Computed values

| Compound | Symmetry | System | Functional | Remark | Result |
|---|---|---|---|---|---|
| LaPtAu2 | C2/c | at 1.5 GPa | HSE06 | - | average DOS within approximately ±0.2 eV of the Fermi level 0.305 states/eV per atom |
| ZnCu<sub>2</sub>Sc<sub>3</sub> | P4/mmm | - | PBEsol | - | average DOS within approximately ±0.2 eV of the Fermi level 0.738 states/eV per atom |
| PtTiSi<sub>2</sub> | Pmmm | under uniaxial strain of -2% in the [010] direction | LDA | - | average DOS within approximately ±0.2 eV of the Fermi level 0.542 states/eV per atom; average v<sub>F</sub> 4.823 10⁵ m/s |
| AlSnMg<sub>6</sub> | P4/mmm | +1% equibiaxial strain in (100) | r²SCAN | - | average DOS within approximately ±0.2 eV of the Fermi level 0.396 states/eV per atom; total energy per atom referenced to zero strain 1.442 meV atom⁻¹; mean biaxial stress (tension positive) 0.965 GPa |
| W<sub>5</sub>V<sub>4</sub> | I4/mmm | - | PBEsol | - | average DOS within approximately ±0.2 eV of the Fermi level 0.718 states/eV per atom |
| Ga<sub>5</sub>InAg | P4/mmm | -2.4% equibiaxial strain in (110) | HSE06 | - | average DOS within approximately ±0.2 eV of the Fermi level 0.263 states/eV per atom; total energy per atom referenced to zero strain 1.489 meV atom⁻¹; mean biaxial stress (tension positive) -0.921 GPa |
| NiPt<sub>3</sub>Co<sub>4</sub> | Immm | - | r²SCAN | - | average DOS within approximately ±0.2 eV of the Fermi level 0.737 states/eV per atom; spin polarisation of the electronic states near the Fermi level -70.41 %; maximum local spin moment 2.077 μB |
| InCuSTe | R3m | - | rSCAN | - | average DOS within approximately ±0.2 eV of the Fermi level 0.239 states/eV per atom |
| Co4Cu5Ni | P2/m | - | PBEsol | - | average DOS within approximately ±0.2 eV of the Fermi level 1.098 states/eV per atom; spin polarisation of the electronic states near the Fermi level -64.93 %; maximum local spin moment 1.643 μB |
| Ni2CuSn | Pmmn | - | HSEsol | - | average DOS within approximately ±0.2 eV of the Fermi level 0.322 states/eV per atom |
| CoIr<sub>2</sub>Fe | Pmmn | +2% equibiaxial strain in (001) | PBEsol | - | average DOS within approximately ±0.2 eV of the Fermi level 1.249 states/eV per atom; spin polarisation of the electronic states near the Fermi level 25.33 %; maximum local spin moment 2.077 μB; total energy per atom referenced to zero strain 16.52 meV atom⁻¹; mean biaxial stress (tension positive) 10.56 GPa |
| beta-MoGe2 | I4/mmm | - | HSE06 | - | average DOS within approximately ±0.2 eV of the Fermi level 0.068 states/eV per atom; Voigt–Reuss–Hill shear modulus 159.0 GPa; Hill-averaged Young's modulus 372.1 GPa; C<sub>11</sub> 357.6 GPa; C<sub>12</sub> 111.8 GPa; C<sub>13</sub> 88.90 GPa |
| La<sub>2</sub>SmO<sub>4</sub>Cl | P4/mmm | - | HSE06 | - | average DOS within approximately ±0.2 eV of the Fermi level 0.344 states/eV per atom; spin polarisation of the electronic states near the Fermi level 100 %; maximum local spin moment 4.987 μB |
| Y<sub>5</sub>SiSe<sub>4</sub> | I4/m | - | TASK | - | average DOS within approximately ±0.2 eV of the Fermi level 0.386 states/eV per atom |
| Zn<sub>3</sub>Ni<sub>4</sub>Fe | P4/mmm | - | BEEF-vdW | - | average DOS within approximately ±0.2 eV of the Fermi level 0.561 states/eV per atom; spin polarisation of the electronic states near the Fermi level -38.31 %; maximum local spin moment 2.786 μB |
| Fe<sub>2</sub>TaAl<sub>5</sub>Ti | Cm | - | r²SCAN | - | average DOS within approximately ±0.2 eV of the Fermi level 0.610 states/eV per atom; spin polarisation of the electronic states near the Fermi level -4.46 %; maximum local spin moment 1.942 μB |
| InPd<sub>7</sub> | I4/mmm | under uniaxial strain of -4.5% in the [001] direction | MS-B86bl | - | average DOS within approximately ±0.2 eV of the Fermi level 1.267 states/eV per atom |
| Ti<sub>2</sub>TaSiC<sub>4</sub> | P3m1 | -4.5% equibiaxial strain in (10-10) | vdW-DF3-opt2 | - | average DOS within approximately ±0.2 eV of the Fermi level 0.267 states/eV per atom; total energy per atom referenced to zero strain 50.25 meV atom⁻¹; mean biaxial stress (tension positive) -14.01 GPa |
| InHf<sub>3</sub>P | Cmcm | +2.4% axial strain along [010] at fixed cross-section | HISS | - | average DOS within approximately ±0.2 eV of the Fermi level 0.517 states/eV per atom |
| Ti<sub>4</sub>N<sub>3</sub>O | Cmmm | lattice parameters set to Ti<sub>4</sub>C<sub>3</sub>O values | r²SCAN | - | average DOS within approximately ±0.2 eV of the Fermi level 0.396 states/eV per atom |
| Sn<sub>2</sub>ZnSe<sub>3</sub> | I4/mmm | - | PBEsol | - | average DOS within approximately ±0.2 eV of the Fermi level 0.144 states/eV per atom; Voigt–Reuss–Hill shear modulus 15.55 GPa; Hill-averaged Young's modulus 42.20 GPa; C<sub>11</sub> 79.52 GPa; C<sub>12</sub> 47.15 GPa; C<sub>13</sub> 19.82 GPa |
| Sn<sub>2</sub>TaS<sub>2</sub>Se<sub>4</sub> | C2/m | - | v2-sregTM | - | average DOS within approximately ±0.2 eV of the Fermi level 0.204 states/eV per atom |
| InSc<sub>2</sub>O | R-3m | P = 4.5 GPa | LDA | - | average DOS within approximately ±0.2 eV of the Fermi level 0.301 states/eV per atom; average v<sub>F</sub> 4.935 10⁵ m/s |
| NiCoMn<sub>5</sub> | R3m | - | r2SCAN+rVV10 | - | average DOS within approximately ±0.2 eV of the Fermi level 1.329 states/eV per atom |
| ordered HfSSe<sub>0.5</sub>Te<sub>0.5</sub> | Cm | P = 1 GPa | LDA | - | average DOS within approximately ±0.2 eV of the Fermi level 0.096 states/eV per atom |
| NbW<sub>2</sub>ZrC<sub>4</sub> | C2/m | +2.4% equibiaxial strain in (001) | mBEEF | - | average DOS within approximately ±0.2 eV of the Fermi level 0.284 states/eV per atom |
| SrAg5 | F-43m | - | HISS | - | average DOS within approximately ±0.2 eV of the Fermi level 0.388 states/eV per atom; Voigt–Reuss–Hill shear modulus 14.02 GPa; Hill-averaged Young's modulus 38.99 GPa; C<sub>11</sub> 75.10 GPa; C<sub>12</sub> 51.18 GPa; C<sub>44</sub> 15.60 GPa |
| CrSi | P213 | +1.5% biaxial strain in the (110) plane | r²SCAN | doubtful: the average over energy may be far from the value at the Fermi level itself, and can even change the other way | average DOS within approximately ±0.2 eV of the Fermi level 1.001 states/eV per atom |
| In<sub>3</sub>Pd<sub>2</sub> | P-3m1 | - | WC | - | average DOS within approximately ±0.2 eV of the Fermi level 0.298 states/eV per atom |
| CaPdAu | Imma | on the lattice of CaPdCu | HISS | - | average DOS within approximately ±0.2 eV of the Fermi level 0.211 states/eV per atom |
| SbTe | Fm-3m | - | SCAN | - | average DOS within approximately ±0.2 eV of the Fermi level 0.599 states/eV per atom; average v<sub>F</sub> 14.55 10⁵ m/s |
| Nb<sub>3</sub>TiCN<sub>3</sub> | P3m1 | +0.8% equibiaxial strain in (0001) | HSE06 | - | average DOS within approximately ±0.2 eV of the Fermi level 0.338 states/eV per atom |